Simulation summary

SiGe etching by aqueous OH⁻ plus N(CH3)4⁺ (cluster SiH(OH)2-GeH3, Si-Ge bond broken) (microsolvated by 3 additional H2O, c(preassociated etchant) = 1 mol/L, associative path) was studied in ωB97M-V/SMD//B3LYP-D4 (remark: this method missed its lab check; in ωB97M-V/SMD it lies below a neighboring minimum, so is no barrier from that side), where its Gibbs energy of the second transition state relative to the separated reactants (Si-Ge breaks, 25 °C) equals -8.2 kJ/mol.
the aqueous cleavage of the Si-O bond of SiF3-OAl(OH)3⁻ (a cluster model of a silicate of Al) by H3PO4 (3 further explicit waters, etchant at 1 mol/L, associative path) was studied in LC-ωPBE-D3(BJ)/SMD//B3LYP-D4 (remark: this method missed its lab check; in ωB97M-V/SMD it lies below a neighboring minimum, so is no barrier from that side; includes the metal's uptake of water; the metal may hold too few waters; forms with a further bridge, which can be much lower, were left out), where its Gibbs energy of the second transition state relative to the separated reactants (H transfer, 25 °C) equals 3.3 kJ/mol.
the cleavage of the Ge–O bond by H3PO4 in water for the Ge(OH)-OGeOH cluster model of GeO (extra explicit waters: 3, etchant: 1 M, mechanism: associative) was studied in LC-ωPBE-D3(BJ)/SMD//B3LYP-D4 (remark: this method missed its lab check; in ωB97M-V/SMD it lies below a neighboring minimum, so is no barrier from that side), where its Gibbs energy of the second transition state relative to the separated reactants (H transfer, 25 °C) equals -21.6 kJ/mol.
the Si–N scission reaction between F⁻ and a water-solvated silicon nitride cluster (SiF3-N(SiH3)2) (no added explicit water, 1 mol L⁻¹ etchant, associative reaction path) was studied in LC-ωPBE-D3(BJ)/SMD//B3LYP-D4 (remark: this method missed its lab check; no saddle was found, so a constrained structure stands in for it; in ωB97M-V/SMD it lies below a neighboring minimum, so is no barrier from that side; with so few waters the separated reactants lie too high, so the etchant seems too reactive), where its Gibbs energy of the second transition state relative to the separated reactants (Si-N breaks, 25 °C) equals 67.9 kJ/mol.
Within r2SCAN-D4/SMD//B3LYP-D4, the aqueous cleavage of the Ge-Ge bond of Ge(OGeH3)3-GeH3 (a cluster model of germanium under its native oxide) by F⁻ (extra explicit waters: 3, etchant: 1 M, mechanism: associative) (remark: this method missed its lab check; no saddle was found, so a constrained structure stands in for it) is found to have a Gibbs energy of the second transition state relative to the separated reactants (Ge-Ge breaks, 25 °C) of 133.0 kJ/mol.
Within PBE0-D3(BJ)/SMD//B3LYP-D4, the aqueous cleavage of the In-O bond of In(OH)2(H2O)-OIn(OH)2(H2O) (a cluster model of In2O3) by HO2⁻ (keeping its O-O bond) (3 further explicit waters, etchant at 1 mol/L, a path on which the metal first binds the new group) (remark: this method missed its lab check; in ωB97M-V/SMD it lies below a neighboring minimum, so is no barrier from that side; includes the metal's uptake of water; the metal may hold too few waters; forms with a further bridge, which can be much lower, were left out) is found to have a Gibbs energy of the second transition state relative to the separated reactants (H transfer, 25 °C) of -61.2 kJ/mol.
Within LC-ωPBE-D3(BJ)/SMD//B3LYP-D4, the aqueous cleavage of the Sc-N bond of ScCl2(H2O)-NHSc(OH)2(H2O) (a cluster model of ScN) by H3PO4 (3 further explicit waters, etchant at 1 mol/L, a path on which the metal first binds the new group) (remark: this method missed its lab check; no saddle was found, so a constrained structure stands in for it; includes the metal's uptake of water; the metal may hold too few waters; forms with a further bridge, which can be much lower, were left out) is found to have a Gibbs energy of the second transition state relative to the separated reactants (Sc-N breaks, 25 °C) of -87.8 kJ/mol.
Within ωB97M-V/C-PCM//B3LYP-D4, the aqueous cleavage of the Si-O bond of Si(C6H5)(OH)2-OSiH3 (a cluster model of a low-k film or a silane's monolayer) by HF2⁻ (extra explicit waters: 3, etchant: 1 M, mechanism: associative) (remark: this method missed its lab check; in ωB97M-V/SMD it lies below a neighboring minimum, so is no barrier from that side) is found to have a Gibbs energy of the second transition state relative to the separated reactants (H transfer, 25 °C) of 36.0 kJ/mol.
the splitting of the silicon model compound Si(SiH3)F2-SiH3 at the Si-Si bond by the OH⁻ anion in water (extra explicit waters: 6, etchant: 1 M, mechanism: associative) was studied in PBE0-D3(BJ)/SMD//B3LYP-D4 (remark: this method missed its lab check; the vibrations don't confirm a saddle), where its Gibbs energy of the second transition state relative to the separated reactants (Si-Si breaks, 25 °C) equals -9.3 kJ/mol.
Within ωB97M-V/C-PCM//B3LYP-D4, the aqueous cleavage of the Si-Si bond of SiH3-SiH3 (a cluster model of silicon) by HF2⁻ (4 further explicit waters, etchant at 1 mol/L, associative path) (remark: this method missed its lab check; no saddle was found, so a constrained structure stands in for it) is found to have a Gibbs energy of the second transition state relative to the separated reactants (Si-Si breaks, 25 °C) of 89.5 kJ/mol.
the cleavage of the Si–N bond by aqueous F⁻ in the SiF3-NHCH3 cluster model of SiCN (extra explicit waters: 3, etchant: 1 M, mechanism: associative) was studied in ωB97M-V/SMD//B3LYP-D4 (remark: this method missed its lab check; in ωB97M-V/SMD it lies below a neighboring minimum, so is no barrier from that side), where its Gibbs energy of the second transition state relative to the separated reactants (Si-O forms, 25 °C) equals 10.4 kJ/mol and its Gibbs energy of the third transition state relative to the separated reactants (3 H transfers, 25 °C) equals 9.9 kJ/mol.
the aqueous oxidation of the Si-C bond in Si(OH)2F-CH2SiH3, a cluster model of SiC or SiCO, by H2SO5 (stepwise oxidation by 1 molar preassociated etchant with 3 added explicit waters) was studied in ωB97M-V/C-PCM//B3LYP-D4 (remark: this method missed its lab check; probably too high, as this functional overestimates saddles with a long O-O bond), where its Gibbs energy of the second transition state relative to the separated reactants (C-O forms, Si-C breaks, O-O breaks and 2 H transfers, 25 °C) equals 147.5 kJ/mol.
the aqueous cleavage of the Ge-Ge bond of Ge(OGeH3)2(GeH3)-GeH3 (a cluster model of germanium under its native oxide) by HF (extra explicit waters: 3, etchant: 1 M, mechanism: associative) was studied in LC-ωPBE-D3(BJ)/SMD//B3LYP-D4 (remark: this method missed its lab check; no saddle was found, so a constrained structure stands in for it), where its Gibbs energy of the second transition state relative to the separated reactants (Ge-Ge breaks, 25 °C) equals 143.7 kJ/mol.
the aqueous cleavage of the Si-N bond of Si(NH2)2(OH)-NHSiH3 (a cluster model of silicon nitride) by HF with acetic acid (3 further explicit waters, etchant at 1 mol/L, its parts already together, associative path) was studied in LC-ωPBE-D3(BJ)/SMD//B3LYP-D4 (remark: this method missed its lab check; in ωB97M-V/SMD it lies below a neighboring minimum, so is no barrier from that side), where its Gibbs energy of the second transition state relative to the separated reactants (H transfer, 25 °C) equals -61.0 kJ/mol and its Gibbs energy of the fourth transition state relative to the separated reactants (H transfer, 25 °C) equals -72.0 kJ/mol.
Within r2SCAN-D4/SMD//B3LYP-D4, the reaction of HF with the titanium silicate model compound TiF3-OSi(OH)3 to break the Ti–O bond under aqueous conditions (3 added explicit waters, c(etchant) = 1 mol/L, via initial addition of the new group to the metal) (remark: this method missed its lab check; in ωB97M-V/SMD it lies below a neighboring minimum, so is no barrier from that side; includes the metal's uptake of water; the metal may hold too few waters; forms with a further bridge, which can be much lower, were left out) is found to have a Gibbs energy of the second transition state relative to the separated reactants (H transfer, 25 °C) of -50.5 kJ/mol.
Within r2SCAN-D4/SMD//B3LYP-D4, the cleavage of the Sn–O bond by aqueous H2PO4⁻ in the Sn(OH)3-OSn(OH)3 cluster model of SnO2 (3 added explicit waters, c(etchant) = 1 mol/L, via initial addition of the new group to the metal) (remark: this method missed its lab check; no saddle was found, so a constrained structure stands in for it; includes the metal's uptake of water; the metal may hold too few waters; forms with a further bridge, which can be much lower, were left out) is found to have a Gibbs energy of the second transition state relative to the separated reactants (Sn-O breaks, 25 °C) of -96.8 kJ/mol.
Within r2SCAN-D4/SMD//B3LYP-D4, the cleavage of the Si-N bond in Si(NHSiH3)(NH2)2-NH2 (Si3N4 cluster model) by aqueous HF in the presence of HCl (microsolvated by 3 additional H2O, c(preassociated etchant) = 1 mol/L, associative path) (remark: this method missed its lab check; in ωB97M-V/SMD it lies below a neighboring minimum, so is no barrier from that side) is found to have a Gibbs energy of the second transition state relative to the separated reactants (2 H transfers, 25 °C) of -62.0 kJ/mol.
the aqueous cleavage of the B-N bond of B(NH2)2-NHB(NH2)2 (a cluster model of boron nitride) by HF2⁻ (3 further explicit waters, etchant at 1 mol/L, associative path) was studied in r2SCAN-D4/SMD//B3LYP-D4 (remark: this method missed its lab check; in ωB97M-V/SMD it lies below a neighboring minimum, so is no barrier from that side), where its Gibbs energy of the second transition state relative to the separated reactants (H transfer, 25 °C) equals 38.6 kJ/mol and its Gibbs energy of the third transition state relative to the separated reactants (H transfer, 25 °C) equals 34.8 kJ/mol.
Within ωB97M-V/C-PCM//B3LYP-D4, the hydrolytic cleavage of the Si–N bond of SiF2-NH in the cyclic silicon nitride cluster SiF2NH(SiH2NH)3 by aqueous acid (H3O⁺) (extra explicit waters: 3, etchant: 1 M, mechanism: associative) (remark: this method missed its lab check; in ωB97M-V/SMD it lies below a neighboring minimum, so is no barrier from that side) is found to have a Gibbs energy of the second transition state relative to the separated reactants (H transfer, 25 °C) of 19.6 kJ/mol.
the cleavage of the Si–Sn bond by aqueous F⁻ in the SiH2(OH)-SnH3 cluster model of SiGeSn (extra explicit waters: 3, etchant: 1 M, mechanism: associative) was studied in LC-ωPBE-D3(BJ)/SMD//B3LYP-D4 (remark: this method missed its lab check; no saddle was found, so a constrained structure stands in for it; in ωB97M-V/SMD it lies below a neighboring minimum, so is no barrier from that side), where its Gibbs energy of the second transition state relative to the separated reactants (Si-Sn breaks, 25 °C) equals 35.2 kJ/mol.
the aqueous cleavage of the Si-O bond of SiF3-OSiH3 (a cluster model of SiO2) by acid hydrolysis with H3O⁺ (6 further explicit waters, etchant at 1 mol/L, associative path) was studied in ωB97M-V/SMD//B3LYP-D4 (remark: this method missed its lab check; in ωB97M-V/SMD it lies below a neighboring minimum, so is no barrier from that side; probably too high, as the hydronium must stay beside the bond), where its Gibbs energy of the second transition state relative to the separated reactants (H transfer, 25 °C) equals 23.0 kJ/mol.
Within ωB97M-V/C-PCM//B3LYP-D4, the aqueous cleavage of the Si-H bond of SiH3-H by water (helped by NH3) (3 further explicit waters, etchant at 1 mol/L, associative path) (remark: this method missed its lab check; no saddle was found, so a constrained structure stands in for it) is found to have a Gibbs energy of the second transition state relative to the separated reactants (Si-H breaks, 25 °C) of 97.1 kJ/mol.
Si-O bond cleavage in Si(OH)3-OH by HF2⁻ in aqueous solution (extra explicit waters: 6, etchant: 1 M, mechanism: associative) was studied in LC-ωPBE-D3(BJ)/SMD//B3LYP-D4 (remark: this method missed its lab check; in ωB97M-V/SMD it lies below a neighboring minimum, so is no barrier from that side), where its Gibbs energy of the second transition state relative to the separated reactants (H transfer, 25 °C) equals 36.1 kJ/mol.
scission of the Sn-O linkage in Sn(OH)3-OIn(OH)2(H2O), a cluster model for an oxide containing In, Ga, Zn or Sn such as IGZO or ITO, by H3PO4 in water (3 added explicit waters, c(etchant) = 1 mol/L, via initial addition of the new group to the metal) was studied in ωB97M-V/SMD//B3LYP-D4 (remark: this method missed its lab check; in ωB97M-V/SMD it lies below a neighboring minimum, so is no barrier from that side; includes the metal's uptake of water; the metal may hold too few waters; forms with a further bridge, which can be much lower, were left out), where its Gibbs energy of the second transition state relative to the separated reactants (H transfer, 25 °C) equals -108.8 kJ/mol.